{"formula": "CoGaLaSi", "sg": "Cmcm", "xc": "DFT-PBEsol", "bulk modulus B_0 [GPa]": 104}
{"formula": "C10H6Br2AuI4N2", "sg": "P-1", "xc": "r2SCAN+D3(BJ)", "cell volume per atom [Å³/atom]": 18.2}
{"formula": "AlIn2N6Sc3", "sg": "Pm", "xc": "LMBJ", "conduction-band effective mass [m_e]": 0.67}
{"formula": "Co2MnNi4Pt", "sg": "Fmm2", "xc": "v2-sregTM", "density of states within about 0.2 eV of the Fermi energy [states/eV per atom]": 0.765, "spin polarisation of the electronic states near the Fermi level [%]": -54.98, "largest local magnetic moment (spin contribution) [μB]": 3.426}
{"formula": "BaZrF6", "sg": "Fm-3m", "xc": "DFT-r2SCAN", "strong-absorption onset (α = 10 μm⁻¹) [eV]": 8.085, "R at 589 nm [%]": 2.584, "refractive index at a wavelength of 589 nm": 1.383, "k at 589 nm": 0.000, "refractive index at a wavelength of 193 nm": 1.525, "k at 193 nm": 0.000}
{"formula": "C10H20N6NiO8S2", "sg": "P-1", "case": "at 2 GPa", "xc": "DSH", "computed E_g [eV]": 6.89}
{"formula": "BaLiLuTe3", "sg": "P21/m", "xc": "r2SCAN0", "computed min. direct gap [eV]": 2.463}
{"formula": "double perovskite GeLa2MgO6", "case": "-1% (0001) biaxial strain", "xc": "DFT-PBEsol", "remark": "doubtful", "hole conductivity effective mass (directional harmonic mean) [m_e]": 1.654}
{"formula": "SiSn", "sg": "P3m1", "case": "-2.25% biaxial strain parallel to (0001), zero out-of-plane strain", "xc": "DFT-r2SCAN", "hole conductivity effective mass (directional harmonic mean) [m_e]": 0.154, "E_strain [meV atom⁻¹]": 14.93, "mean in-plane stress (negative in compression) [GPa]": -4.101}
{"formula": "CdI2O2Sr2", "sg": "C2/m", "xc": "DFT (LDA)", "bulk modulus B_0 [GPa]": 46}
{"formula": "Co3Ga", "sg": "Fm-3m", "xc": "DFT-PBEsol", "density of states within about 0.2 eV of the Fermi energy [states/eV per atom]": 1.176, "average Fermi velocity [10⁵ m/s]": 2.289, "spin polarisation of the electronic states near the Fermi level [%]": -64.95, "Voigt–Reuss–Hill shear modulus [GPa]": 68.84, "aggregate Young's modulus Y (VRH) [GPa]": 186.4, "elastic stiffness constant C11 [GPa]": 244.5}
{"formula": "Co4PtTi5", "sg": "P4/mmm", "xc": "DFT-PBEsol", "magnetic moment [μB per atom]": 0.23}